DFT results

A C atom (bonded to H and 2 C, and to Ta of the surface; one of 2 alike) of intact adsorbed HfCp(NMe2)3 on bare Ta(110) (coverage 0.81 per nm²) was studied in r2SCAN ΔSCF on r2SCAN+rVV10 geometries (remark: its lab check passed, but had no case like this; partly dissociated, with a bond stretched by over 18%), where its C 1s core-level binding energy (CLBE, Fermi-level reference, aligned to one measured peak) equals 284.64 eV.
Within r2SCAN+rVV10, the band of the C-C stretch of CH3 bonded to C (mixed with the N-C stretch of CH2 bonded to C and N; the 3rd highest in wavenumber of 3 such; one mode per cell) at the reacting site after the step Hf(NEtMe)4 → Hf(NEtMe)3* + NEtMe* on bare beta-Si3N4 (0001) (1.5 nm² cell) (remark: such values missed their lab check in r2SCAN+rVV10; the product may have lower forms) is found to have a vibrational frequency in the harmonic approximation of 916 1/cm and a harmonic frequency ω of the deuterated analog (D for H) of 757 1/cm.
Within r2SCAN+rVV10, the polar Pca2₁ phase of Hf0.5Zr0.5O2 with 6.25 cat.% Mg and compensating vacancies on 3.12% of O sites ((001) film at -2% biaxial strain, one quasi-random Hf15Zr15Mg2O62 cell, uniform polarization reversal through the tetragonal structure) is found to have a V_TS per cation of 32.47 Å^3 and a calculated energy gap (at the transition state) of 4.44 eV.
Within PBE0-D3(BJ) on r2SCAN+rVV10 geometries, the reaction Te-O + NH3 → Te-NH2 + H-O of one molecule with one Te-O bond in non-crystalline TeO2 (lowest found in a search over such bonds) (remark: the same calculation in r2SCAN+rVV10 missed its lab check on reaction energies; a learned potential made the glass) is found to have an energy of the product minus that of the free molecule plus the empty glass of -0.21 eV.
polar orthorhombic (Pca21) HfO2 with Ba on 3.12% of the cation sites and Ta on 6.25% of the cation sites (stress-free, one quasi-random Hf29Ta2BaO64 cell, single domain, axis 1 the long one and 3 along the polarization as counted from fluorite) was studied in LDA (remark: not checked against measurements), where its elastic stiffness constant C11 equals 400 GPa, its elastic stiffness constant C22 equals 398 GPa, its elastic stiffness constant C33 equals 368 GPa, its elastic stiffness constant C23 equals 136 GPa, its elastic stiffness constant C13 equals 126 GPa and its elastic stiffness constant C12 equals 165 GPa.
Within r2SCAN, an In atom (bonded to 5 O; 2.80 Å from the defect) at interstitial H (charge +1; as a hydroxyl; nearest metals Ga at 2.4 Å, Ga at 2.7 Å, In at 2.8 Å, In at 2.8 Å and In at 2.8 Å) in amorphous In-Ga-O with In:Ga = 1:1 (remark: such values missed their lab check, which had only other elements; a learned potential made the glass; the sign means little, as η is near 1) is found to have a ¹¹⁵In quadrupole coupling C_Q (eQV_zz/h) of -232 MHz and a η (EFG) of 0.98.
An O atom (bonded to 4 In; 3.23 Å from the defect) at an O vacancy (charge 0; the missing O was bonded to 4 In; nearest metals In at 1.9 Å, In at 2.2 Å, In at 2.3 Å, In at 2.7 Å and In at 3.9 Å) in amorphous In-Ga-Zn oxide (In:Ga:Zn = 4:1:1) was studied in LAK on r2SCAN geometries (remark: such values missed their lab check; a learned potential made the glass), where its ¹⁷O NMR quadrupolar coupling parameter C_Q equals 1.38 MHz.
Within LC-ωPBE-D3(BJ)/SMD//B3LYP-D4, In(OH)F(H2O)–NHIn(OH)2(H2O) + H2O (aqueous In–N cleavage, InN cluster model) (3 further explicit waters, in pure water, hydrolysis) (remark: this method missed its lab check; includes the metal's uptake of water; the metal may hold too few waters; forms with a further bridge, which can be much lower, were left out) is found to have a reactant-complex free energy at 25 °C, referenced to the free reactants of -33.6 kJ/mol and a Gibbs energy of the transition state relative to the separated reactants (In-N breaking and H transfer, 25 °C) of 30.3 kJ/mol.